With DFT-PBE, we obtain for Cs1 F3 Tl1 in Fm3̄m, no. 225 a magnetic moment per atom of 0.00 μB/atom.
With DFT (r2SCAN), we obtain for Cr1 Rh2 Te4 in C2/m, no. 12 a magnetic moment per atom of 0.00 μB/atom.
With hybrid DFT (HSE06), we obtain for F4 Lu2 O2 Sr1 in P3̄m1, no. 164 a magnetic moment per atom of 0.00 μB/atom.
Calculations on LiNbO2 in P63/mmc with hybrid DFT (HSE06) yield a magnetic moment per atom of 0.00 μB/atom.
With hybrid DFT (HSE06), we obtain for Ca1 Li1 P1 in Pnma, no. 62 a magnetic moment per atom of 0.00 μB/atom.
With DFT (r2SCAN), we obtain for As1 Nb1 Ti1 in Pnma, no. 62 a magnetic moment per atom of 0.00 μB/atom.
Calculations on B2 C2 Ce1 in I4/mcm, no. 140 with DFT (r2SCAN) (remark: the magnetic order is undecided) yield a magnetic moment per atom of 0.20 μB/atom.
With DFT (r2SCAN), we obtain for Ca1 Cl2 Hf3 Se6 in R3̄m, no. 166 a magnetic moment per atom of 0.00 μB/atom.
Calculations on BiFeO3 in Ima2 with r²SCAN+U yield a magnetic moment per atom of 0.00 μB/atom. Experimentally, BiFeO3 (perovskite) has a saturation moment per atom of 0.01 μB (in a saturating field, 5 K, weak ferromagnetism of canted antiferromagnet, epitaxial film, SQUID magnetometry).
With DFT (r2SCAN), we obtain for Cu1 Eu1 F1 Te1 in P4/nmm, no. 129 a magnetic moment per atom of 1.75 μB/atom.
With r²SCAN+U, we obtain for Rb2LiCrF6 in Fm-3m (remark: the magnetic order is undecided) a magnetic moment per atom of 0.30 μB/atom.
Calculations on Hf1 Ir1 in Cmcm, no. 63 with DFT (r2SCAN) yield a magnetic moment per atom of 0.00 μB/atom.
With r²SCAN+rVV10, we obtain for Cs1 Rb2 Se2 Tl1 in Pmn2₁, no. 31 a magnetic moment per atom of 0.00 μB/atom.
With DFT-PBEsol, we obtain for Mn5Si3-type Zr₅Si₃ a magnetic moment per atom of 0.00 μB/atom.
Calculations on AgMnF3 in P63/mmc with r²SCAN+U yield a magnetic moment per atom of 0.00 μB/atom.
With r²SCAN+rVV10, we obtain for Cr1 Cs1 Na1 O4 in P6₃, no. 173 a magnetic moment per atom of 0.00 μB/atom.
With DFT (r2SCAN), we obtain for As1 Co1 Fe1 Mn1 in Cmcm, no. 63 a magnetic moment per atom of 0.00 μB/atom.
With DFT-PBE, we obtain for I2 Pb1 in I4/mmm, no. 139 a magnetic moment per atom of 0.00 μB/atom.
Calculations on Si-XII with DFT (r2SCAN) yield a magnetic moment per atom of 0.00 μB/atom.
With r²SCAN+U, we obtain for Mn3Fe2F12 in P622 a magnetic moment per atom of 0.29 μB/atom.
With DFT (r2SCAN), we obtain for LiPtAs in P4/nmm a magnetic moment per atom of 0.00 μB/atom.
With r²SCAN+U, we obtain for K2Mn2V9O17 in P1 (remark: the magnetic order is undecided) a magnetic moment per atom of 0.17 μB/atom.
Calculations on Al1 Br5 Sb2 Se2 in P1̄, no. 2 with r²SCAN+D4 yield a magnetic moment per atom of 0.00 μB/atom.
Calculations on Ag1 F1 S1 Sr1 in P4/nmm, no. 129 with HSEsol yield a magnetic moment per atom of 0.00 μB/atom.